Calculated properties

ScTaO4 (space group No. 88)
functional: TASK
remark: doubtful
hole mass (harmonic mean over directions): 1.901 m_e

LiCd2GaS4 (space group No. 121)
functional: PBEsol
hole mass (harmonic mean over directions): 0.460 m_e
shear modulus (Hill average): 19.17 GPa
Young's modulus (Hill average): 51.20 GPa
elastic constant C11: 67.75 GPa
elastic constant C12: 41.14 GPa

Mg2ZrO4 (space group No. 12)
functional: r²SCAN
hole mass (harmonic mean over directions): 0.992 m_e

Al2Ga2SnAs2Se (space group C2)
functional: PBEsol
remark: doubtful
hole mass (harmonic mean over directions): 0.202 m_e

Li2Au2TiS4 (space group I-42m)
functional: PBEsol
hole mass (harmonic mean over directions): 0.551 m_e
shear modulus (Hill average): 15.59 GPa
Young's modulus (Hill average): 41.15 GPa
elastic constant C11: 97.32 GPa
elastic constant C12: 38.92 GPa
elastic constant C13: 23.75 GPa

GaAl2B2As5 (space group No. 160)
functional: r²SCAN+D3(BJ)-ATM+SOC
hole mass (harmonic mean over directions): 0.185 m_e

half-Heusler TiRhSb
functional: PBEsol
hole mass (harmonic mean over directions): 0.694 m_e
shear modulus (Hill average): 60.75 GPa
Young's modulus (Hill average): 161.5 GPa
elastic constant C11: 230.2 GPa
elastic constant C12: 121.2 GPa

Cs2HOCl (space group No. 11)
functional: PBEsol
remark: doubtful
hole mass (harmonic mean over directions): 3.327 m_e